| Crystal | Symmetry | Theory | Result |
|---|---|---|---|
| SrMn(AsO4)2 | C2/m | r2SCAN+U | electrons per atom (filled shells, Mn 3d) 4.7; band centre from the valence band top (filled shells, Mn 3d) -4.08 eV; electrons per atom (filled shells, As 4s) 0.5; band centre from the valence band top (filled shells, As 4s) -8.59 eV; electrons per atom (filled shells, As 4p) 1.2; band centre from the valence band top (filled shells, As 4p) -4.71 eV |
| Ni4Cu7Zn | P-1 | r2SCAN meta-GGA | electrons per atom (filled shells, Ni 3d) 9.0; band centre from the Fermi level (filled shells, Ni 3d) -1.51 eV; electrons per atom (filled shells, Cu 3d) 9.8; band centre from the Fermi level (filled shells, Cu 3d) -3.11 eV; electrons per atom (filled shells, Zn 3d) 10; band centre from the Fermi level (filled shells, Zn 3d) -7.71 eV |
| La2YNi2 | P4/mbm | r2SCAN meta-GGA | electrons per atom (filled shells, Ni 3d) 8.9; band centre from the Fermi level (filled shells, Ni 3d) -1.77 eV |
| BaLa4Cu5O12 | P4/m | r2SCAN+U | electrons per atom (filled shells, Ba 5p) 5.9; band centre from the valence band top (filled shells, Ba 5p) -11.74 eV; electrons per atom (filled shells, La 5d) 1.2; band centre from the valence band top (filled shells, La 5d) -3.14 eV; electrons per atom (filled shells, La 4f) 0.2; band centre from the valence band top (filled shells, La 4f) -2.02 eV |
| Sc4MgRu2Ga | R-3m | r2SCAN meta-GGA | electrons per atom (filled shells, Ga 4p) 2.8; band centre from the Fermi level (filled shells, Ga 4p) -2.26 eV |
| Zr3Pd4Sb4 | Pm | r2SCAN meta-GGA | electrons per atom (filled shells, Sb 5p) 3.6; band centre from the Fermi level (filled shells, Sb 5p) -3.65 eV |
| Sr6Pd2Zn | P-31m | r2SCAN meta-GGA | electrons per atom (filled shells, Pd 4d) 9.8; band centre from the Fermi level (filled shells, Pd 4d) -2.95 eV; electrons per atom (filled shells, Zn 3d) 10; band centre from the Fermi level (filled shells, Zn 3d) -7.42 eV |
| WMoRhPt | Pmmm | r2SCAN meta-GGA | electrons per atom (filled shells, W 5d) 4.8; band centre from the Fermi level (filled shells, W 5d) -3.21 eV; electrons per atom (filled shells, Mo 4d) 5.2; band centre from the Fermi level (filled shells, Mo 4d) -3.04 eV; electrons per atom (filled shells, Rh 4d) 8.2; band centre from the Fermi level (filled shells, Rh 4d) -3.41 eV |
| V2NiGa | P4/mmm | r2SCAN meta-GGA | electrons per atom (filled shells, V 3d) 4.0; band centre from the Fermi level (filled shells, V 3d) -1.66 eV; electrons per atom (filled shells, Ni 3d) 8.8; band centre from the Fermi level (filled shells, Ni 3d) -2.04 eV; electrons per atom (filled shells, Ga 4s) 1.2; band centre from the Fermi level (filled shells, Ga 4s) -7.34 eV |
| Li3Tl3PtO8 | R-3m | r2SCAN meta-GGA | electrons per atom (filled shells, Tl 6s) 0.9; band centre from the valence band top (filled shells, Tl 6s) -5.48 eV; electrons per atom (filled shells, Tl 6p) 0.7; band centre from the valence band top (filled shells, Tl 6p) -3.59 eV; electrons per atom (filled shells, Pt 5d) 7.6; band centre from the valence band top (filled shells, Pt 5d) -3.46 eV |
| MgHf5Co6 | Immm | r2SCAN meta-GGA | electrons per atom (filled shells, Hf 5d) 3.2; band centre from the Fermi level (filled shells, Hf 5d) -2.53 eV; electrons per atom (filled shells, Co 3d) 7.8; band centre from the Fermi level (filled shells, Co 3d) -2.18 eV |
| TiTa2W2Mo4 | C2/m | r2SCAN meta-GGA | electrons per atom (filled shells, Ti 3d) 2.8; band centre from the Fermi level (filled shells, Ti 3d) -1.51 eV; electrons per atom (filled shells, Ta 5d) 3.9; band centre from the Fermi level (filled shells, Ta 5d) -2.28 eV; electrons per atom (filled shells, W 5d) 5.0; band centre from the Fermi level (filled shells, W 5d) -2.31 eV |
| C12H12Cl2CuN2O10 | P-1 | r2SCAN+rVV10 | electrons per atom (filled shells, C 2p) 2.8; band centre from the valence band top (filled shells, C 2p) -4.89 eV; electrons per atom (filled shells, O 2p) 4.8; band centre from the valence band top (filled shells, O 2p) -3.81 eV; electrons per atom (filled shells, Cl 3p) 1.4; band centre from the valence band top (filled shells, Cl 3p) -7.99 eV |
| RbKAgF6 | Cm | r2SCAN meta-GGA | electrons per atom (filled shells, F 2p) 5.6; band centre from the valence band top (filled shells, F 2p) -2.35 eV |
| ScMn3C2 | Amm2 | r2SCAN meta-GGA | electrons per atom (filled shells, Sc 3d) 1.9; band centre from the Fermi level (filled shells, Sc 3d) -2.48 eV; electrons per atom (filled shells, Mn 3d) 5.6; band centre from the Fermi level (filled shells, Mn 3d) -2.65 eV; electrons per atom (filled shells, C 2p) 3.5; band centre from the Fermi level (filled shells, C 2p) -4.64 eV |
| La3SiN | P4/mbm | r2SCAN+rVV10 | electrons per atom (filled shells, La 5d) 1.9; band centre from the Fermi level (filled shells, La 5d) -2.00 eV; electrons per atom (filled shells, La 4f) 0.2; band centre from the Fermi level (filled shells, La 4f) -2.04 eV; electrons per atom (filled shells, Si 3p) 3.0; band centre from the Fermi level (filled shells, Si 3p) -1.83 eV |